Relaxed structures from a DFT study of O on C's site at the Si core of the Frank partial of vacancy type in SiC (P63mc)

They can include metastable forms and reference structures, such as a clean host or a free molecule. Learned potentials proposed many of the starting structures, and made any amorphous part.

The defect in the dipole's cell (C359OSi360), relaxed in r2SCAN:
720
Lattice="15.9459 -19.0004 0.0069 16.0182 19.0004 0.1043 0 0 12.3107" pbc="T T T"
Si 19.472 -8.432 0.046
C 14.196 -6.481 0.046
C 21.251 -9 0.05
Si 24.788 -8.065 0.065
C 19.48 -6.546 0.064
Si 15.983 -5.924 0.061
Si 21.233 -5.865 0.068
C 16.032 -4.056 0.092
C 21.253 -4.002 0.083
C 10.707 -3.704 0.062
Si 17.797 -3.434 0.093
Si 12.549 -3.333 0.094
C 17.874 -1.564 0.121
Si 16.135 -0.934 0.137
Si 21.355 -0.902 0.112
C 8.986 2.862 0.116
C 14.294 3.407 0.147
C 19.494 3.419 0.123
Si 10.734 3.74 0.146
Si 21.258 3.974 0.112
Si 16.035 4.051 0.132
C 10.688 5.598 0.11
Si 7.117 5.742 0.065
C 21.28 5.845 0.094
C 16.012 5.926 0.11
Si 12.458 6.364 0.111
Si 17.775 6.563 0.102
C 7.125 7.649 0.064
C 12.467 8.243 0.093
C 17.771 8.458 0.085
Si 10.657 8.665 0.085
Si 15.996 9.064 0.087
C 10.658 10.547 0.068
C 12.69 -1.509 0.171
Si 10.98 -0.871 0.224
C 16.121 0.93 0.16
C 21.255 0.918 0.177
Si 14.388 1.548 0.186
Si 19.534 1.545 0.152
C 11.04 0.918 0.282
Si 9.221 1.022 0.391
Si 6.355 0.232 1.224
C 7.995 -3.315 1.407
Si 4.455 -2.305 1.425
C 4.488 -0.356 1.353
Si 0.795 0.336 1.439
C 16.784 -16.743 1.482
C 18.62 -14.196 1.524
C 13.241 -14.011 1.515
Si 15.039 -13.468 1.523
Si 20.408 -13.517 1.549
C 15.046 -11.556 1.546
C 9.732 -11.085 1.526
Si 13.288 -10.808 1.542
C 7.943 -8.382 1.505
Si 11.513 -8.138 1.541
C 6.161 -5.672 1.48
Si 7.968 -5.222 1.464
C 2.622 -2.901 1.455
C 25.332 0.462 1.473
C 6.347 2.284 1.48
Si 2.669 2.884 1.477
C 20.401 -11.588 1.574
Si 18.609 -10.991 1.563
C 18.598 -9.093 1.58
C 13.267 -8.919 1.556
C 23.92 -8.758 1.605
Si 16.83 -8.45 1.576
Si 22.114 -8.31 1.595
C 16.844 -6.563 1.597
C 22.113 -6.443 1.606
C 11.519 -6.258 1.556
Si 18.61 -5.933 1.606
Si 13.339 -5.826 1.587
Si 23.855 -5.72 1.607
C 18.648 -4.063 1.627
C 13.398 -3.978 1.629
C 23.84 -3.902 1.604
Si 15.184 -3.414 1.636
Si 20.398 -3.4 1.627
Si 9.815 -3.009 1.605
Si 25.476 -2.983 1.614
C 29.121 -2.986 1.608
Si 24.235 -1.074 1.572
C 30.866 -0.297 1.556
Si 27.184 0.666 1.591
C 27.378 2.581 1.598
Si 29.199 3.07 1.606
Si 8.038 3.304 1.629
Si 23.883 3.8 1.596
C 8.028 5.214 1.616
C 23.937 5.652 1.607
C 18.644 5.928 1.642
Si 25.753 6.019 1.618
Si 9.776 6.089 1.642
Si 15.129 6.527 1.647
Si 20.421 6.5 1.632
C 9.795 7.972 1.627
Si 7.979 8.364 1.607
C 15.124 8.414 1.629
C 20.419 8.388 1.619
Si 23.992 8.727 1.615
Si 13.33 8.923 1.629
Si 18.658 9.07 1.621
C 13.319 10.825 1.614
C 18.641 10.973 1.607
Si 11.506 11.267 1.611
Si 22.201 11.416 1.604
Si 16.859 11.624 1.608
C 11.488 13.183 1.602
C 16.837 13.551 1.592
Si 13.223 14 1.611
Si 18.638 14.172 1.583
Si 14.976 16.752 1.566
C 15.277 -1.552 1.676
C 20.495 -1.544 1.651
Si 13.551 -0.915 1.707
Si 18.736 -0.934 1.661
C 13.565 0.926 1.736
C 18.69 0.928 1.692
Si 22.203 1.489 1.725
Si 16.959 1.56 1.695
C 11.678 3.318 1.696
C 16.897 3.437 1.672
C 22.103 3.352 1.652
Si 13.411 3.984 1.683
Si 18.648 4.049 1.661
C 13.372 5.836 1.654
C 9.947 -1.179 1.793
Si 11.827 1.504 1.794
C 8.761 -0.07 2.04
C 7.278 -0.56 2.61
Si 7.178 -2.509 2.902
Si 3.564 0.309 2.925
C 14.046 -16.677 3.025
Si 15.877 -16.085 3.03
Si 8.845 -7.845 3.044
C 8.83 -5.945 3.021
Si 5.311 -4.947 3.012
C 5.341 -3.001 2.973
C 1.709 -0.321 2.968
C 28.087 -0.255 3.047
Si 24.501 1.268 2.995
C 3.585 2.239 3.006
Si 5.404 2.908 3.029
C 15.917 -14.163 3.056
Si 17.716 -13.549 3.068
Si 12.384 -13.277 3.061
C 17.719 -11.632 3.095
C 12.387 -11.368 3.076
Si 15.945 -10.959 3.091
Si 21.263 -10.886 3.122
Si 10.636 -10.558 3.068
C 15.937 -9.066 3.108
C 21.251 -8.999 3.129
C 10.6 -8.668 3.074
Si 14.179 -8.357 3.102
Si 19.472 -8.432 3.124
Si 24.794 -8.05 3.144
C 14.196 -6.481 3.124
C 19.48 -6.546 3.142
C 24.797 -6.178 3.143
Si 15.983 -5.924 3.139
Si 21.234 -5.864 3.147
Si 10.66 -5.567 3.094
Si 26.511 -5.278 3.148
C 10.707 -3.704 3.14
Si 22.991 -3.314 3.145
C 26.488 -3.344 3.137
Si 28.14 -2.337 3.123
C 23.169 -1.423 3.13
Si 29.963 0.372 3.112
C 24.712 3.104 3.123
Si 26.54 3.358 3.149
C 5.382 4.87 3.081
Si 7.117 5.742 3.143
C 7.125 7.649 3.143
C 10.659 10.549 3.149
C 21.302 10.847 3.145
C 15.975 10.973 3.15
Si 19.538 11.584 3.143
C 14.151 13.472 3.148
C 19.524 13.507 3.125
Si 15.929 14.184 3.129
C 15.893 16.121 3.109
Si 17.724 16.753 3.096
C 16.032 -4.056 3.169
C 21.254 -4.001 3.16
Si 17.797 -3.434 3.171
Si 12.549 -3.333 3.172
C 17.875 -1.564 3.198
C 12.69 -1.509 3.248
Si 16.135 -0.934 3.214
Si 21.364 -0.903 3.189
C 16.12 0.93 3.236
Si 19.545 1.546 3.231
C 8.986 2.862 3.193
C 14.294 3.407 3.225
C 19.495 3.419 3.201
Si 10.734 3.74 3.224
Si 21.258 3.975 3.19
Si 16.035 4.051 3.21
C 26.607 5.272 3.157
C 10.688 5.599 3.189
C 21.28 5.845 3.171
C 16.012 5.926 3.188
Si 23.077 6.328 3.151
Si 12.458 6.365 3.189
Si 17.775 6.564 3.179
C 12.466 8.244 3.172
C 23.077 8.207 3.153
C 17.77 8.459 3.163
Si 10.657 8.668 3.165
Si 21.322 8.953 3.155
Si 15.995 9.067 3.165
Si 14.177 11.527 3.154
Si 10.979 -0.871 3.302
C 21.277 0.921 3.26
Si 14.388 1.548 3.263
C 11.04 0.918 3.359
Si 9.221 1.022 3.469
Si 6.353 0.232 4.302
C 4.486 -0.356 4.43
Si 7.968 -5.222 4.542
C 7.994 -3.315 4.485
C 2.62 -2.899 4.532
Si 4.453 -2.304 4.502
Si 0.785 0.331 4.522
C 16.783 -16.747 4.56
C 18.618 -14.198 4.602
C 13.237 -14.025 4.592
Si 15.033 -13.477 4.6
Si 20.406 -13.517 4.627
C 15.044 -11.561 4.624
C 9.731 -11.088 4.604
Si 18.608 -10.992 4.641
Si 13.287 -10.811 4.62
C 13.267 -8.921 4.634
C 7.943 -8.382 4.583
Si 11.514 -8.139 4.619
C 11.519 -6.258 4.634
C 6.161 -5.672 4.558
C 30.892 -0.299 4.644
C 25.287 0.464 4.57
Si 27.181 0.545 4.625
C 6.347 2.284 4.558
Si 2.664 2.882 4.555
C 20.401 -11.589 4.652
C 18.598 -9.094 4.657
C 23.922 -8.753 4.681
Si 16.83 -8.45 4.653
Si 22.116 -8.307 4.672
C 16.845 -6.563 4.675
C 22.117 -6.44 4.683
Si 18.61 -5.933 4.683
Si 13.34 -5.826 4.665
Si 23.861 -5.712 4.683
C 18.648 -4.062 4.705
C 13.398 -3.978 4.706
C 23.844 -3.894 4.683
Si 15.184 -3.414 4.713
Si 20.399 -3.4 4.704
Si 9.815 -3.009 4.683
Si 25.487 -2.967 4.684
C 29.102 -2.929 4.66
C 20.496 -1.543 4.725
Si 24.226 -1.081 4.659
Si 18.736 -0.933 4.737
C 27.373 2.534 4.666
Si 29.187 3.04 4.677
Si 8.037 3.304 4.707
C 16.896 3.437 4.749
C 22.097 3.356 4.734
Si 23.881 3.793 4.676
Si 18.646 4.05 4.738
C 8.028 5.214 4.694
C 23.936 5.648 4.683
C 13.372 5.836 4.731
C 18.643 5.929 4.719
Si 25.752 6.014 4.697
Si 9.776 6.09 4.72
Si 15.128 6.529 4.724
Si 20.42 6.501 4.709
C 9.794 7.973 4.705
Si 7.98 8.368 4.683
C 15.123 8.418 4.707
C 20.418 8.389 4.696
Si 23.992 8.727 4.693
Si 13.328 8.929 4.707
Si 18.657 9.072 4.699
C 13.316 10.831 4.691
C 18.64 10.975 4.685
Si 11.507 11.289 4.685
Si 22.201 11.416 4.682
Si 16.858 11.629 4.685
C 11.491 13.208 4.676
C 16.836 13.556 4.67
Si 13.207 14.084 4.675
Si 18.636 14.174 4.661
Si 14.964 16.762 4.651
C 15.278 -1.552 4.753
Si 13.551 -0.915 4.784
C 13.565 0.926 4.813
C 18.688 0.928 4.765
Si 22.18 1.497 4.84
Si 16.957 1.56 4.77
C 11.679 3.318 4.774
Si 13.412 3.984 4.76
C 9.947 -1.179 4.871
Si 11.827 1.504 4.872
C 8.76 -0.069 5.117
C 7.278 -0.56 5.687
Si 7.177 -2.509 5.979
C 1.712 -0.321 6.049
Si 3.562 0.308 6.004
C 14.043 -16.683 6.104
Si 15.873 -16.09 6.106
C 15.915 -14.166 6.134
Si 17.714 -13.551 6.145
Si 12.381 -13.286 6.135
Si 10.636 -10.559 6.144
Si 8.846 -7.845 6.121
C 8.83 -5.945 6.098
Si 5.31 -4.946 6.089
C 5.34 -3.001 6.051
Si 24.455 1.268 6.081
C 3.584 2.239 6.084
Si 5.403 2.908 6.106
C 17.718 -11.633 6.172
C 12.385 -11.373 6.154
Si 15.944 -10.961 6.167
Si 21.263 -10.886 6.199
C 15.936 -9.068 6.185
C 21.251 -8.999 6.206
C 10.6 -8.668 6.151
Si 14.179 -8.357 6.179
Si 19.473 -8.432 6.201
Si 24.795 -8.045 6.221
C 14.196 -6.481 6.201
C 19.481 -6.546 6.22
C 24.798 -6.174 6.22
Si 15.983 -5.924 6.217
Si 21.235 -5.863 6.224
Si 10.66 -5.567 6.172
Si 26.514 -5.267 6.221
C 16.032 -4.056 6.247
C 21.254 -4.001 6.238
C 10.707 -3.704 6.218
Si 17.797 -3.434 6.248
Si 12.549 -3.333 6.249
Si 22.99 -3.311 6.222
C 26.491 -3.339 6.219
Si 28.149 -2.326 6.205
C 23.157 -1.42 6.213
C 28.072 -0.265 6.181
Si 29.957 0.365 6.189
C 24.706 3.101 6.202
Si 26.538 3.332 6.213
C 5.382 4.87 6.158
C 26.605 5.258 6.231
Si 7.117 5.743 6.22
C 21.277 5.848 6.249
Si 23.076 6.327 6.228
C 7.125 7.65 6.219
C 12.466 8.245 6.248
C 23.076 8.206 6.23
C 17.768 8.462 6.24
Si 10.657 8.673 6.24
Si 21.321 8.953 6.233
Si 15.992 9.072 6.242
C 10.66 10.556 6.224
C 21.302 10.848 6.222
C 15.972 10.98 6.226
Si 14.172 11.546 6.225
Si 19.538 11.585 6.221
C 14.141 13.494 6.212
C 19.524 13.508 6.203
Si 15.923 14.189 6.207
C 15.893 16.121 6.192
Si 17.721 16.754 6.175
C 17.876 -1.563 6.275
C 12.69 -1.509 6.326
Si 16.136 -0.933 6.291
Si 21.355 -0.903 6.27
C 16.12 0.93 6.313
C 21.244 0.919 6.344
Si 14.388 1.548 6.34
Si 19.527 1.547 6.311
C 8.986 2.861 6.271
C 14.294 3.408 6.302
C 19.491 3.421 6.279
Si 10.734 3.74 6.301
Si 21.252 3.98 6.27
Si 16.035 4.052 6.287
C 10.688 5.599 6.266
C 16.011 5.927 6.265
Si 12.458 6.366 6.266
Si 17.774 6.566 6.257
Si 10.979 -0.871 6.379
C 11.04 0.918 6.437
Si 9.221 1.022 6.546
Si 6.352 0.232 7.38
C 4.485 -0.356 7.509
C 16.782 -16.748 7.638
C 6.161 -5.672 7.635
Si 7.968 -5.222 7.619
C 7.995 -3.315 7.562
C 2.619 -2.899 7.611
Si 4.452 -2.304 7.58
Si 0.784 0.331 7.599
C 6.347 2.284 7.635
Si 2.664 2.882 7.631
C 18.618 -14.198 7.679
C 13.236 -14.026 7.669
Si 15.033 -13.478 7.676
Si 20.406 -13.517 7.704
C 15.044 -11.561 7.701
C 20.401 -11.589 7.729
C 9.731 -11.088 7.679
Si 18.608 -10.992 7.717
Si 13.287 -10.811 7.695
C 18.598 -9.094 7.734
C 13.267 -8.921 7.711
Si 16.83 -8.451 7.73
C 7.943 -8.382 7.66
Si 22.116 -8.307 7.749
Si 11.513 -8.139 7.696
C 11.519 -6.258 7.711
Si 13.34 -5.826 7.742
Si 24.222 -1.076 7.739
C 30.89 -0.299 7.729
C 25.277 0.471 7.658
Si 27.173 0.549 7.716
C 27.372 2.535 7.747
Si 29.186 3.04 7.749
C 16.836 13.557 7.747
Si 13.207 14.085 7.746
Si 18.636 14.174 7.738
Si 14.963 16.762 7.732
C 23.922 -8.753 7.757
C 16.844 -6.563 7.752
C 22.117 -6.44 7.761
Si 18.61 -5.933 7.76
Si 23.861 -5.711 7.758
C 18.647 -4.063 7.783
C 13.398 -3.978 7.784
C 23.844 -3.893 7.761
Si 15.184 -3.414 7.791
Si 20.398 -3.401 7.782
Si 9.815 -3.009 7.76
Si 25.485 -2.964 7.755
C 29.101 -2.928 7.753
C 15.278 -1.552 7.83
C 20.493 -1.545 7.807
Si 18.734 -0.933 7.817
C 18.68 0.928 7.846
Si 16.952 1.56 7.849
Si 8.038 3.304 7.784
C 16.894 3.438 7.827
C 22.093 3.358 7.808
Si 23.878 3.793 7.752
Si 13.411 3.984 7.838
Si 18.645 4.051 7.817
C 8.028 5.214 7.771
C 23.934 5.649 7.761
C 13.372 5.836 7.808
C 18.642 5.93 7.797
Si 25.751 6.014 7.769
Si 9.776 6.09 7.796
Si 15.128 6.529 7.801
Si 20.419 6.502 7.788
C 9.794 7.973 7.78
Si 7.98 8.368 7.76
C 15.123 8.418 7.784
C 20.418 8.389 7.774
Si 23.992 8.726 7.77
Si 13.328 8.929 7.782
Si 18.657 9.072 7.776
C 13.315 10.831 7.763
C 18.64 10.975 7.762
Si 11.507 11.29 7.76
Si 22.201 11.416 7.759
Si 16.858 11.629 7.761
C 11.492 13.208 7.753
C 9.947 -1.179 7.949
Si 13.551 -0.915 7.861
C 13.565 0.926 7.891
Si 11.827 1.504 7.949
Si 22.174 1.496 7.898
C 11.679 3.318 7.851
C 8.761 -0.069 8.195
C 7.279 -0.56 8.765
C 5.341 -3.001 9.128
Si 7.178 -2.509 9.057
C 1.706 -0.321 9.13
Si 3.563 0.309 9.083
C 14.044 -16.677 9.183
Si 15.876 -16.086 9.181
C 15.916 -14.163 9.211
Si 17.715 -13.549 9.222
Si 12.383 -13.278 9.209
C 12.387 -11.368 9.231
Si 15.944 -10.96 9.244
Si 10.636 -10.559 9.221
C 10.6 -8.668 9.229
Si 8.845 -7.845 9.199
C 8.83 -5.945 9.176
Si 10.66 -5.567 9.249
Si 5.311 -4.947 9.167
Si 24.448 1.276 9.171
C 3.585 2.239 9.161
Si 5.404 2.908 9.183
C 5.382 4.87 9.235
C 17.718 -11.632 9.25
Si 21.263 -10.886 9.276
C 15.936 -9.067 9.263
C 21.251 -8.999 9.282
Si 14.179 -8.357 9.256
Si 19.472 -8.432 9.278
Si 24.794 -8.05 9.297
C 14.196 -6.481 9.279
C 19.48 -6.546 9.297
C 24.797 -6.178 9.297
Si 15.983 -5.924 9.294
Si 21.234 -5.864 9.3
Si 26.511 -5.277 9.293
C 16.031 -4.056 9.324
C 21.254 -4.001 9.316
C 10.707 -3.704 9.295
Si 17.796 -3.434 9.326
Si 12.549 -3.333 9.326
Si 22.989 -3.312 9.299
C 26.487 -3.343 9.298
Si 28.138 -2.335 9.287
C 23.164 -1.421 9.297
Si 21.357 -0.902 9.348
C 28.08 -0.253 9.311
Si 29.957 0.373 9.265
C 8.987 2.862 9.348
C 24.71 3.108 9.279
Si 26.534 3.359 9.274
Si 21.254 3.978 9.347
C 26.605 5.272 9.305
C 10.688 5.599 9.343
Si 7.117 5.742 9.297
C 21.278 5.847 9.328
C 16.012 5.927 9.343
Si 23.076 6.327 9.305
Si 12.458 6.365 9.343
Si 17.775 6.565 9.335
C 7.125 7.649 9.295
C 12.466 8.244 9.325
C 23.077 8.207 9.308
C 17.77 8.46 9.318
Si 10.657 8.668 9.316
Si 21.322 8.953 9.311
Si 15.994 9.067 9.319
C 10.659 10.549 9.297
C 21.302 10.847 9.3
C 15.975 10.973 9.303
Si 14.177 11.528 9.295
Si 19.538 11.584 9.298
C 14.15 13.473 9.277
C 19.524 13.507 9.28
Si 15.928 14.184 9.284
C 15.891 16.122 9.275
Si 17.723 16.753 9.254
C 17.873 -1.564 9.354
C 12.691 -1.509 9.403
Si 16.135 -0.933 9.369
C 16.118 0.93 9.392
C 21.248 0.919 9.416
Si 14.387 1.548 9.418
Si 19.529 1.546 9.387
C 14.293 3.408 9.38
C 19.491 3.42 9.357
Si 10.734 3.74 9.379
Si 16.034 4.052 9.365
Si 10.98 -0.871 9.457
C 11.04 0.918 9.514
Si 9.222 1.022 9.624
Si 6.354 0.232 10.457
C 7.995 -3.315 10.64
C 4.488 -0.356 10.586
C 16.784 -16.743 10.716
C 13.24 -14.013 10.746
C 7.943 -8.382 10.738
C 6.162 -5.672 10.713
Si 7.968 -5.222 10.697
C 2.622 -2.901 10.688
Si 4.455 -2.305 10.657
Si 0.791 0.337 10.683
Si 27.15 0.67 10.736
C 6.347 2.284 10.713
Si 2.668 2.884 10.708
C 18.619 -14.196 10.757
Si 15.038 -13.469 10.753
Si 20.408 -13.517 10.781
C 15.046 -11.557 10.779
C 20.401 -11.588 10.806
C 9.731 -11.085 10.757
Si 18.609 -10.991 10.794
Si 13.288 -10.808 10.773
C 18.598 -9.093 10.811
C 13.267 -8.919 10.788
C 23.92 -8.759 10.833
Si 16.83 -8.45 10.807
Si 22.114 -8.31 10.826
Si 11.513 -8.138 10.773
C 16.844 -6.563 10.83
C 22.114 -6.443 10.838
C 11.519 -6.258 10.789
Si 18.61 -5.933 10.838
Si 13.339 -5.826 10.82
Si 23.856 -5.718 10.833
C 23.841 -3.9 10.839
Si 9.816 -3.009 10.838
Si 25.477 -2.978 10.826
C 29.119 -2.981 10.806
Si 24.227 -1.073 10.824
C 30.857 -0.294 10.82
C 25.299 0.47 10.758
C 27.373 2.579 10.813
Si 29.195 3.068 10.819
Si 23.881 3.797 10.829
C 8.028 5.214 10.848
C 23.936 5.652 10.839
Si 25.752 6.018 10.847
Si 7.979 8.364 10.836
Si 23.992 8.727 10.848
C 13.318 10.825 10.841
C 18.641 10.974 10.84
Si 11.505 11.268 10.833
Si 22.201 11.416 10.837
Si 16.859 11.624 10.839
C 11.487 13.183 10.827
C 16.837 13.552 10.824
Si 13.222 13.999 10.811
Si 18.638 14.172 10.816
Si 14.974 16.753 10.818
C 18.647 -4.063 10.86
C 13.398 -3.978 10.861
Si 15.184 -3.414 10.868
Si 20.397 -3.401 10.859
C 15.278 -1.552 10.909
C 20.492 -1.545 10.883
Si 13.551 -0.915 10.94
Si 18.733 -0.933 10.894
C 18.682 0.928 10.923
Si 16.954 1.56 10.927
Si 8.038 3.304 10.862
C 11.678 3.318 10.929
C 16.895 3.437 10.905
C 22.1 3.354 10.884
Si 13.411 3.984 10.916
Si 18.646 4.05 10.895
C 13.372 5.835 10.886
C 18.643 5.929 10.875
Si 9.776 6.088 10.874
Si 15.129 6.527 10.879
Si 20.42 6.501 10.866
C 9.795 7.972 10.858
C 15.124 8.415 10.862
C 20.419 8.388 10.852
Si 13.33 8.923 10.86
Si 18.658 9.071 10.854
C 9.947 -1.178 11.026
C 13.565 0.926 10.969
Si 11.827 1.504 11.028
Si 22.192 1.489 10.965
C 8.761 -0.069 11.273
C 7.279 -0.56 11.843
Si 7.179 -2.509 12.135
Si 5.311 -4.947 12.245
C 5.341 -3.002 12.206
C 1.714 -0.323 12.203
Si 3.568 0.309 12.159
C 3.586 2.239 12.239
C 14.061 -16.64 12.26
Si 15.894 -16.065 12.26
C 15.922 -14.152 12.289
Si 17.72 -13.543 12.3
Si 12.385 -13.274 12.29
C 17.721 -11.629 12.328
C 12.388 -11.366 12.309
Si 15.946 -10.957 12.323
Si 10.636 -10.557 12.299
C 15.937 -9.065 12.341
C 10.6 -8.667 12.307
Si 14.179 -8.356 12.334
Si 8.845 -7.844 12.277
C 8.83 -5.945 12.254
Si 10.66 -5.567 12.327
Si 24.453 1.277 12.257
Si 5.405 2.909 12.261
C 5.383 4.87 12.313
C 15.898 16.113 12.347
Si 17.73 16.751 12.33
Si 21.263 -10.887 12.354
C 24.782 -6.198 12.375
Si 26.49 -5.353 12.377
C 26.457 -3.421 12.374
Si 22.988 -3.313 12.377
Si 28.184 -2.825 12.363
C 23.16 -1.422 12.369
O 28.143 0.19 12.353
Si 30.03 0.467 12.35
C 24.712 3.112 12.358
Si 26.534 3.366 12.367
C 26.608 5.275 12.386
Si 23.077 6.328 12.383
C 23.077 8.207 12.386
Si 21.322 8.953 12.388
C 21.302 10.847 12.378
C 15.977 10.97 12.382
Si 14.179 11.518 12.38
Si 19.538 11.583 12.376
C 14.149 13.463 12.368
C 19.525 13.507 12.358
Si 15.931 14.175 12.362
